Relaxed structures from a DFT study of Be on B's site next to C on As's site in BAs (F-43m)

They can include metastable forms and reference structures, such as a clean host or a free molecule. Learned potentials proposed many of the starting structures, and made any amorphous part.

A periodic cell (As127B127BeC, charge -2), relaxed in DD-r2SCAN (10.7% exact exchange):
256
Lattice="-9.5469 9.5469 9.5469 9.5469 -9.5469 9.5469 9.5469 9.5469 -9.5469" pbc="T T T"
Be 9.308 9.309 -9.309
C 8.248 8.249 -8.249
B 9.304 7.341 -7.341
B 7.34 9.305 -7.341
As 8.343 6 -6
As 13.107 5.977 -5.977
As 5.999 8.344 -6
As 10.677 8.366 -6.031
As 8.365 10.678 -6.031
As 5.976 13.108 -5.977
B 4.766 4.767 -4.767
B 9.531 4.794 -4.794
B 14.306 4.782 -4.781
B 7.147 7.148 -4.775
B 11.89 7.173 -4.813
B 4.793 9.532 -4.794
B 7.172 11.891 -4.813
B 4.781 14.308 -4.781
As 3.573 3.574 -3.574
As 8.349 3.589 -3.589
As 13.12 3.584 -3.584
As 5.962 5.964 -3.577
As 10.729 5.973 -3.594
As 3.588 8.35 -3.589
As 8.351 8.352 -3.592
As 5.972 10.73 -3.594
As 3.583 13.121 -3.584
B 4.763 2.378 -2.378
B 9.542 2.392 -2.391
B 14.313 2.392 -2.392
B 2.377 4.764 -2.378
B 7.153 4.77 -2.384
B 11.924 4.781 -2.396
B 4.769 7.155 -2.384
B 9.541 7.163 -2.392
B 2.391 9.544 -2.391
B 7.162 9.542 -2.392
B 4.78 11.925 -2.396
B 2.391 14.314 -2.392
As 3.563 1.186 -1.185
As 8.351 1.195 -1.195
As 13.13 1.193 -1.192
As 17.877 1.176 -1.176
As 1.185 3.564 -1.185
As 5.961 3.577 -1.19
As 10.739 3.582 -1.196
As 15.502 3.587 -1.192
As 3.575 5.962 -1.19
As 8.351 5.967 -1.195
As 13.117 5.971 -1.197
As 1.194 8.352 -1.195
As 5.966 8.352 -1.195
As 10.737 8.355 -1.196
As 3.581 10.74 -1.196
As 8.354 10.738 -1.196
As 1.192 13.131 -1.192
As 5.97 13.118 -1.197
As 3.586 15.503 -1.192
As 1.175 17.878 -1.176
B 4.765 -0.003 0.004
B 9.546 0.001 0
B 14.328 0.006 -0.005
B 2.37 2.371 0.022
B 7.156 2.385 0.003
B 11.935 2.386 -0.004
B 16.691 2.391 -0.023
B -0.004 4.767 0.004
B 4.77 4.771 0.007
B 9.545 4.773 -0.001
B 14.311 4.778 -0.007
B 2.384 7.158 0.003
B 7.159 7.161 0.001
B 11.929 7.163 -0.002
B 0 9.547 -0.001
B 4.772 9.546 -0.001
B 2.384 11.936 -0.004
B 7.162 11.93 -0.002
B 0.004 14.329 -0.005
B 4.777 14.312 -0.007
B 2.389 16.692 -0.023
As 3.561 -1.191 1.191
As 8.351 -1.193 1.193
As 13.138 -1.195 1.195
As 15.577 1.131 1.181
As 1.175 1.176 1.216
As 5.961 1.193 1.196
As 10.742 1.191 1.192
As -1.192 3.563 1.191
As 3.574 3.575 1.196
As 8.352 3.579 1.195
As 13.146 3.559 1.19
As 1.192 5.962 1.196
As 5.966 5.967 1.196
As 10.744 5.961 1.194
As -1.194 8.352 1.193
As 3.578 8.353 1.195
As 8.353 8.354 1.195
As 1.19 10.743 1.192
As 5.96 10.745 1.194
As -1.196 13.139 1.195
As 3.558 13.147 1.19
As 1.13 15.579 1.181
B 4.763 -2.38 2.381
B 9.545 -2.386 2.387
B 14.321 -2.398 2.399
B 2.389 0.024 2.403
B 7.157 0.003 2.39
B 11.938 -0.005 2.384
B 14.36 2.344 2.375
B 0.023 2.391 2.403
B 4.773 2.39 2.395
B 9.548 2.383 2.385
B -2.381 4.764 2.381
B 2.388 4.774 2.395
B 7.161 4.776 2.391
B 11.944 4.759 2.384
B 0.002 7.158 2.39
B 4.774 7.163 2.391
B 9.549 7.157 2.389
B -2.388 9.546 2.387
B 2.382 9.549 2.385
B 7.156 9.55 2.389
B -0.006 11.939 2.384
B 4.758 11.946 2.384
B -2.4 14.322 2.399
B 2.343 14.361 2.375
As 8.351 -3.58 3.58
As 13.123 -3.583 3.584
As 5.961 -1.191 3.58
As 10.741 -1.195 3.58
As 3.585 1.192 3.591
As 8.352 1.198 3.586
As 13.14 1.183 3.574
As 1.191 3.587 3.591
As 5.968 3.585 3.588
As 10.743 3.572 3.577
As -1.192 5.962 3.58
As 3.584 5.969 3.587
As 8.355 5.967 3.586
As 13.131 5.96 3.579
As -3.581 8.352 3.58
As 1.197 8.354 3.586
As 5.966 8.356 3.586
As 10.739 8.351 3.585
As -1.196 10.742 3.58
As 3.57 10.744 3.577
As 8.35 10.74 3.585
As -3.584 13.124 3.584
As 1.182 13.141 3.574
As 5.959 13.132 3.579
B 9.539 -4.776 4.776
B 7.155 -2.384 4.772
B 11.93 -2.392 4.777
B 0.004 0.006 4.765
B 4.777 0.008 4.782
B 9.547 -0.001 4.774
B 2.391 2.392 4.78
B 7.163 2.399 4.788
B 11.942 2.378 4.767
B 0.007 4.778 4.782
B 4.781 4.782 4.787
B 9.554 4.766 4.769
B -2.386 7.156 4.772
B 2.398 7.164 4.788
B 7.166 7.167 4.783
B 11.935 7.152 4.774
B -4.777 9.54 4.776
B -0.002 9.548 4.774
B 9.543 9.544 4.781
B 4.764 9.555 4.769
B -2.394 11.931 4.777
B 2.377 11.943 4.767
B 7.151 11.937 4.774
As 3.558 -1.19 5.947
As -1.191 3.559 5.947
As 8.351 -5.972 5.973
As 5.959 -3.578 5.963
As 10.736 -3.585 5.971
As 8.351 -1.194 5.968
As 1.192 1.193 5.964
As 5.97 1.197 5.976
As 10.742 1.193 5.965
As 3.583 3.584 5.974
As 8.356 3.6 5.988
As -3.579 5.96 5.963
As 1.196 5.971 5.976
As 5.976 5.977 5.986
As 10.738 5.956 5.961
As -5.973 8.352 5.973
As -1.195 8.353 5.968
As 3.599 8.357 5.988
As 8.355 8.356 5.985
As -3.586 10.737 5.971
As 1.192 10.743 5.965
As 5.955 10.739 5.961
B 4.758 -2.383 7.149
B -2.384 4.759 7.149
B 9.525 -7.176 7.176
B 7.151 -4.773 7.158
B 9.543 -2.389 7.162
B 2.384 0.005 7.159
B 7.161 0.002 7.165
B 0.004 2.386 7.159
B 4.78 2.396 7.169
B 9.551 2.389 7.162
B 2.395 4.781 7.169
B 7.172 4.814 7.204
B 9.57 7.145 7.157
B -4.774 7.152 7.158
B 0.001 7.163 7.165
B 4.813 7.173 7.204
B -7.177 9.526 7.176
B -2.39 9.544 7.162
B 2.388 9.552 7.162
B 7.144 9.571 7.157
As 5.96 -1.193 8.349
As -1.195 5.961 8.349
As 8.35 -3.585 8.354
As 3.581 1.196 8.355
As 8.354 1.196 8.357
As 1.195 3.582 8.355
As 5.972 3.594 8.365
As 3.593 5.973 8.365
As 8.365 6.032 8.416
As -3.586 8.351 8.355
As 1.195 8.355 8.357
As 6.031 8.366 8.416
B 7.156 -2.389 9.545
B 0 0.001 9.547
B 4.772 0.001 9.548
B 0 4.773 9.548
B -2.39 7.157 9.545
B 2.391 2.392 9.551
B 7.162 2.392 9.552
B 4.793 4.794 9.563
B 2.391 7.163 9.552
B 7.34 7.341 9.789
As 5.966 -3.585 10.739
As 3.578 -1.194 10.741
As 1.194 1.195 10.742
As 5.966 1.195 10.742
As -1.195 3.579 10.741
As 3.588 3.589 10.744
As -3.586 5.967 10.739
As 1.194 5.967 10.742
As 5.999 6 10.751
B 4.774 -2.391 11.932
B 2.384 -0.003 11.937
B -0.004 2.385 11.937
B 4.769 2.384 11.94
B -2.392 4.776 11.932
B 2.383 4.77 11.94
As 3.575 1.19 13.132
As 1.189 3.577 13.132
B 2.377 2.378 14.33
As 1.185 1.186 15.53

A periodic cell (As127B127BeC), relaxed in r2SCAN:
256
Lattice="-9.5691 9.5691 9.5691 9.5691 -9.5691 9.5691 9.5691 9.5691 -9.5691" pbc="T T T"
B 9.562 7.182 -7.182
As 8.37 5.985 -5.98
As 5.981 8.364 -5.965
B 4.772 4.783 -4.77
B 9.566 4.788 -4.785
B 7.17 7.171 -4.776
B 4.778 9.564 -4.779
B 7.168 11.953 -4.79
As 3.569 3.585 -3.568
As 8.371 3.59 -3.588
As 13.162 3.595 -3.582
As 5.977 5.976 -3.58
As 10.762 5.989 -3.592
As 3.583 8.369 -3.582
As 8.368 8.393 -3.606
As 5.978 10.763 -3.587
As 3.607 13.154 -3.606
B 4.781 2.39 -2.39
B 9.567 2.394 -2.392
B 14.364 2.408 -2.381
B 2.353 4.776 -2.353
B 7.174 4.783 -2.388
B 11.959 4.791 -2.394
B 4.777 7.172 -2.387
B 9.566 7.191 -2.403
B 2.386 9.563 -2.387
B 7.173 9.571 -2.394
B 4.785 11.959 -2.394
B 2.405 14.352 -2.403
As 13.173 1.207 -1.185
As 5.98 3.587 -1.195
As 10.767 3.591 -1.196
As 3.579 5.975 -1.19
As 8.372 5.987 -1.201
As 1.189 8.365 -1.19
As 5.978 8.37 -1.196
As 3.585 10.763 -1.196
As 8.37 10.766 -1.196
As 1.201 13.158 -1.201
As 5.98 13.156 -1.196
As 1.141 3.575 -1.134
B 4.781 0.002 -0.002
B 9.567 0 0.002
B 14.364 0.011 0.016
B 2.385 2.384 -0.008
B 7.174 2.391 -0.001
B 11.962 2.394 0.002
B 4.781 4.783 0.002
B 9.569 4.788 -0.003
B 2.371 7.156 0
B 7.176 7.178 0
B -0.003 9.566 0.002
B 4.778 9.564 -0.002
B 2.392 11.962 0
B 7.175 11.96 -0.001
B 0.002 14.354 -0.003
B -0.197 4.589 0.218
As 3.569 -1.176 1.193
As 8.371 -1.196 1.198
As 13.162 -1.191 1.203
As 17.94 -1.183 1.196
As 5.98 1.197 1.195
As 10.767 1.196 1.2
As 15.563 1.211 1.238
As 1.141 1.258 1.183
As 3.586 3.586 1.194
As 8.374 3.587 1.195
As 13.17 3.587 1.196
As 1.177 5.963 1.215
As 5.982 5.98 1.196
As 10.768 5.981 1.194
As 3.58 8.365 1.202
As 8.374 8.373 1.196
As 1.194 10.768 1.196
As 5.977 10.763 1.199
As 3.588 13.159 1.196
As 1.195 15.554 1.194
C -1.019 3.767 1.375
B -0.197 2.61 2.197
B -2.176 4.589 2.197
B 4.772 -2.378 2.391
B 9.566 -2.393 2.396
B 14.35 -2.394 2.4
B 2.353 0.039 2.384
B 7.174 0.004 2.391
B 11.959 -0.002 2.4
B 16.722 -0.012 2.407
B 4.78 2.394 2.391
B 9.569 2.389 2.396
B 14.341 2.37 2.407
B 2.382 4.781 2.39
B 7.177 4.784 2.392
B 11.966 4.779 2.387
B -0.004 7.168 2.39
B 4.783 7.176 2.391
B 9.571 7.176 2.391
B -2.391 9.566 2.391
B 2.39 9.569 2.391
B 7.177 9.569 2.392
B -0.002 11.962 2.392
B 4.784 11.963 2.392
B -2.396 14.354 2.396
B 2.39 14.357 2.391
As -1.211 1.258 3.535
As -3.528 3.575 3.535
As 3.583 -3.581 3.587
As 8.37 -3.588 3.593
As 13.152 -3.591 3.597
As 1.185 -1.18 3.579
As 5.977 -1.188 3.585
As 10.762 -1.2 3.597
As 3.579 1.202 3.583
As 8.372 1.19 3.595
As 13.148 1.198 3.604
As 1.177 3.607 3.571
As 5.982 3.588 3.588
As 10.768 3.586 3.589
As -1.178 5.963 3.571
As 3.593 5.986 3.594
As 8.376 5.98 3.589
As -3.583 8.365 3.583
As 1.2 8.379 3.594
As 5.984 8.377 3.594
As -1.198 10.768 3.588
As 3.591 10.77 3.594
As -3.595 13.158 3.595
As 1.195 13.162 3.589
B -0.01 0.039 4.747
B -4.747 4.776 4.747
B 4.781 -4.778 4.783
B 9.562 -4.79 4.791
B 2.384 -2.382 4.778
B 7.17 -2.384 4.779
B 11.953 -2.399 4.796
B 4.777 0.005 4.78
B 9.566 -0.011 4.799
B 2.371 2.392 4.765
B 7.176 2.392 4.786
B 11.955 2.387 4.793
B -0.004 4.781 4.776
B 4.783 4.783 4.784
B 9.571 4.783 4.784
B -2.394 7.157 4.765
B 2.389 7.175 4.783
B 7.18 7.177 4.785
B -4.781 9.563 4.78
B -0.003 9.569 4.784
B 4.788 9.574 4.789
B -2.394 11.962 4.786
B 2.391 11.966 4.785
As 8.371 -5.982 5.995
As 5.981 -3.573 5.973
As 10.755 -3.598 5.998
As 3.583 -1.19 5.977
As 8.368 -1.214 6.001
As 1.189 1.202 5.973
As 5.978 1.196 5.979
As 10.76 1.194 5.989
As -1.2 3.586 5.98
As 3.58 3.594 5.974
As 8.374 3.588 5.982
As -3.583 5.975 5.973
As 1.2 5.986 5.987
As 5.984 5.986 5.985
As 10.772 5.978 5.977
As -5.976 8.369 5.977
As -1.192 8.365 5.974
As 3.595 8.381 5.989
As 8.378 8.379 5.987
As -3.59 10.764 5.979
As 1.2 10.77 5.985
As 5.99 10.776 5.998
B 7.153 -4.77 7.166
B 4.778 -2.387 7.172
B 9.56 -2.431 7.216
B 2.386 0.005 7.171
B 7.173 -0.002 7.179
B -0.003 2.394 7.174
B 4.778 2.39 7.172
B 9.567 2.391 7.181
B -2.391 4.783 7.174
B 2.39 4.783 7.177
B 7.177 4.784 7.177
B -4.781 7.172 7.171
B -0.003 7.176 7.177
B 4.788 7.181 7.182
B 9.575 7.175 7.175
B -7.173 9.564 7.172
B -2.396 9.564 7.172
B 2.395 9.574 7.182
B 7.191 9.58 7.189
As 8.413 -8.358 8.388
As 5.994 -5.939 8.388
As 3.579 -3.573 8.375
As 8.358 -3.642 8.435
As 1.191 -1.188 8.371
As 5.977 -1.195 8.371
As 3.585 1.196 8.372
As 8.37 1.196 8.374
As 1.194 3.588 8.376
As 5.977 3.591 8.371
As -5.974 5.976 8.371
As -1.198 5.98 8.376
As 3.591 5.986 8.378
As 8.375 5.984 8.373
As -8.359 8.364 8.375
As -3.59 8.37 8.372
As 1.2 8.377 8.378
As 5.99 8.39 8.384
As -5.98 10.763 8.372
As -1.195 10.763 8.371
B 4.772 -4.77 9.547
B 2.385 -2.384 9.564
B 7.168 -2.398 9.561
B -0.002 0.004 9.568
B 4.785 -0.002 9.567
B 2.392 2.392 9.57
B 7.175 2.391 9.568
B -4.782 4.783 9.568
B -0.002 4.784 9.571
B 4.784 4.784 9.571
B -7.17 7.171 9.564
B -2.394 7.178 9.57
B 2.391 7.177 9.574
B 7.178 7.178 9.571
Be 7.357 -6.995 9.751
As 6.041 -3.642 10.752
As 3.607 -1.214 10.762
As 8.369 -1.198 10.763
As 1.201 1.191 10.766
As 5.98 1.196 10.764
As -1.198 3.587 10.768
As 3.588 3.588 10.768
As 8.371 3.591 10.765
As -3.595 5.987 10.766
As 1.195 5.98 10.77
As 5.979 5.984 10.769
B 4.822 -2.431 11.954
B 2.405 -0.011 11.96
B 0.002 2.389 11.963
B 4.787 2.391 11.961
B -2.396 4.788 11.963
B 2.39 4.783 11.965
As 3.604 -3.598 13.149
As 1.203 -1.2 13.156
As -1.194 1.196 13.161
As 3.595 1.194 13.154
As -3.59 3.591 13.161
As 1.195 3.586 13.162
B 2.402 -2.399 14.347
B 2.399 2.387 14.349
B 0.006 -0.002 14.353
B -2.392 2.394 14.356
As 1.211 1.198 15.542
B 0.013 2.37 16.735
B 0.013 -0.012 19.116

A periodic cell (As127B127BeC, charge -1, net moment 1 μB), relaxed in r2SCAN:
256
Lattice="-9.5691 9.5691 9.5691 9.5691 -9.5691 9.5691 9.5691 9.5691 -9.5691" pbc="T T T"
B 9.563 7.184 -7.183
As 8.37 5.985 -5.98
As 5.981 8.365 -5.968
B 4.772 4.782 -4.77
B 9.567 4.788 -4.786
B 7.17 7.172 -4.776
B 4.779 9.564 -4.779
B 7.17 11.955 -4.791
As 3.569 3.585 -3.568
As 8.372 3.59 -3.588
As 13.163 3.593 -3.582
As 5.977 5.977 -3.58
As 10.763 5.988 -3.593
As 3.584 8.369 -3.582
As 8.369 8.393 -3.607
As 5.979 10.764 -3.589
As 3.608 13.154 -3.607
B 9.57 2.394 -2.391
B 14.368 2.411 -2.377
B 2.353 4.775 -2.351
B 7.174 4.783 -2.388
B 11.96 4.792 -2.394
B 4.776 7.171 -2.385
B 9.566 7.191 -2.404
B 2.386 9.562 -2.385
B 7.173 9.571 -2.394
B 4.785 11.958 -2.394
B 2.406 14.351 -2.404
As 3.587 1.195 -1.197
As 13.174 1.205 -1.187
As 5.979 3.587 -1.194
As 10.769 3.591 -1.196
As 3.577 5.975 -1.188
As 8.373 5.987 -1.201
As 1.19 8.362 -1.188
As 5.978 8.371 -1.196
As 3.586 10.763 -1.196
As 1.201 13.158 -1.201
As 1.137 3.574 -1.135
B 9.57 0.001 0.002
B 14.368 0.015 0.019
B 2.385 2.386 -0.006
B 7.175 2.391 -0.001
B 11.965 2.395 0.003
B 4.78 4.782 0.004
B 9.57 4.788 -0.003
B 2.371 7.156 0.007
B 7.176 7.177 0
B -0.003 9.565 0.004
B 4.779 9.564 0.001
B 2.392 11.961 0
B 7.175 11.96 -0.001
B 0.002 14.355 -0.003
B -0.188 4.597 0.225
As 3.569 -1.176 1.193
As 8.372 -1.196 1.198
As 13.163 -1.19 1.2
As 17.94 -1.181 1.195
As 5.979 1.198 1.195
As 10.769 1.196 1.199
As 15.567 1.214 1.23
As 1.137 1.257 1.182
As 3.581 3.588 1.196
As 8.374 3.588 1.196
As 13.172 3.587 1.195
As 1.169 5.954 1.21
As 5.98 5.98 1.197
As 10.769 5.981 1.194
As 3.579 8.364 1.201
As 8.374 8.374 1.196
As 1.195 10.765 1.197
As 5.978 10.763 1.198
As 3.588 13.159 1.196
As 1.196 15.554 1.194
C -1.047 3.738 1.346
B -0.188 2.617 2.205
B -2.168 4.597 2.205
B 4.772 -2.378 2.39
B 9.567 -2.394 2.396
B 14.351 -2.393 2.4
B 2.353 0.041 2.383
B 7.174 0.004 2.391
B 11.96 -0.002 2.4
B 16.723 -0.008 2.408
B 4.78 2.396 2.39
B 9.57 2.389 2.396
B 14.345 2.37 2.408
B 2.386 4.788 2.396
B 7.177 4.785 2.392
B 11.968 4.779 2.387
B 0.003 7.171 2.396
B 4.785 7.178 2.395
B 9.572 7.175 2.39
B -2.389 9.565 2.39
B 2.393 9.57 2.395
B 7.178 9.57 2.394
B -0.001 11.962 2.392
B 4.785 11.963 2.394
B -2.396 14.355 2.396
B 2.39 14.357 2.39
As -1.211 1.257 3.53
As -3.529 3.574 3.53
As 3.583 -3.581 3.587
As 8.37 -3.588 3.593
As 13.153 -3.59 3.596
As 1.186 -1.179 3.579
As 5.977 -1.188 3.585
As 10.763 -1.201 3.596
As 3.577 1.204 3.583
As 8.373 1.191 3.595
As 13.149 1.197 3.602
As 1.169 3.602 3.562
As 5.98 3.589 3.588
As 10.769 3.586 3.589
As -1.183 5.954 3.562
As 3.591 5.984 3.592
As 8.375 5.981 3.589
As -3.581 8.362 3.583
As 1.199 8.376 3.592
As 5.983 8.376 3.594
As -1.196 10.765 3.588
As 3.591 10.769 3.594
As -3.594 13.158 3.595
As 1.196 13.16 3.589
B -0.01 0.041 4.746
B -4.744 4.775 4.746
B 4.782 -4.777 4.784
B 9.563 -4.791 4.792
B 2.384 -2.381 4.777
B 7.17 -2.384 4.78
B 11.953 -2.4 4.796
B 4.776 0.007 4.779
B 9.566 -0.011 4.799
B 2.371 2.399 4.764
B 7.176 2.392 4.785
B 11.956 2.386 4.793
B 0.003 4.788 4.779
B 4.785 4.787 4.786
B 9.572 4.783 4.783
B -2.386 7.156 4.764
B 2.394 7.179 4.787
B 7.182 7.179 4.787
B -4.778 9.562 4.779
B 0.002 9.57 4.786
B 4.791 9.576 4.792
B -2.393 11.961 4.785
B 2.394 11.967 4.787
As 8.371 -5.983 5.996
As 5.981 -3.575 5.973
As 10.755 -3.598 5.998
As 3.584 -1.19 5.977
As 8.369 -1.215 6.001
As 1.19 1.204 5.97
As 5.978 1.197 5.979
As 10.761 1.193 5.989
As -1.198 3.588 5.974
As 3.579 3.593 5.972
As 8.374 3.588 5.981
As -3.581 5.975 5.97
As 1.199 5.984 5.984
As 5.983 5.986 5.984
As 10.772 5.979 5.977
As -5.975 8.369 5.977
As -1.192 8.364 5.972
As 3.594 8.379 5.987
As 8.376 8.379 5.987
As -3.589 10.763 5.979
As 1.2 10.769 5.984
As 5.989 10.774 5.998
B 7.154 -4.769 7.169
B 4.779 -2.387 7.172
B 9.559 -2.431 7.218
B 2.386 0.007 7.17
B 7.173 -0.002 7.178
B -0.003 2.396 7.173
B 4.779 2.393 7.172
B 9.567 2.39 7.181
B -2.389 4.782 7.173
B 2.393 4.787 7.178
B 7.178 4.786 7.178
B -4.778 7.171 7.17
B 0.002 7.178 7.178
B 4.791 7.184 7.184
B 9.576 7.176 7.175
B -7.172 9.564 7.172
B -2.392 9.564 7.172
B 2.399 9.576 7.184
B 7.195 9.584 7.192
B -4.787 11.958 7.178
As 8.406 -8.355 8.391
As 5.998 -5.947 8.391
As 3.58 -3.575 8.374
As 8.358 -3.647 8.434
As 1.191 -1.188 8.37
As 5.979 -1.197 8.372
As -1.199 1.198 8.372
As 3.586 1.197 8.371
As 8.371 1.195 8.375
As -3.587 3.587 8.372
As 1.195 3.589 8.373
As 5.978 3.59 8.371
As -5.973 5.977 8.37
As -1.196 5.98 8.373
As 3.591 5.986 8.377
As 8.375 5.985 8.373
As -8.361 8.365 8.374
As -3.589 8.371 8.371
As 1.2 8.376 8.377
As 5.989 8.39 8.382
As -1.195 10.763 8.371
B 4.776 -4.769 9.547
B 2.387 -2.384 9.563
B 7.17 -2.399 9.563
B -0.003 0.004 9.568
B 4.785 -0.002 9.566
B 2.392 2.392 9.569
B 7.175 2.392 9.568
B -4.781 4.783 9.568
B -0.001 4.785 9.57
B 4.785 4.786 9.571
B -7.169 7.172 9.563
B -2.393 7.177 9.569
B 2.394 7.179 9.575
B 7.179 7.181 9.572
B -4.787 9.571 9.566
Be 7.387 -6.966 9.78
As 6.041 -3.647 10.751
As 3.608 -1.215 10.762
As 8.372 -1.203 10.765
As 1.201 1.191 10.766
As 5.982 1.195 10.764
As -1.198 3.588 10.767
As 3.588 3.588 10.767
As 8.372 3.59 10.765
As -3.594 5.987 10.766
As 1.196 5.981 10.768
As 5.98 5.985 10.768
B 4.825 -2.431 11.952
B 2.406 -0.011 11.959
B 0.002 2.389 11.963
B 4.788 2.39 11.96
B -2.396 4.788 11.963
B 2.39 4.783 11.965
As 3.605 -3.598 13.148
As 1.203 -1.201 13.156
As -1.194 1.196 13.162
As 3.596 1.193 13.154
As -3.589 3.591 13.162
As 1.196 3.586 13.162
B 2.403 -2.4 14.346
B 2.4 2.386 14.349
B 0.007 -0.002 14.353
B -2.39 2.395 14.358
As 1.208 1.197 15.542
B 0.015 2.37 16.738
B 0.015 -0.008 19.116
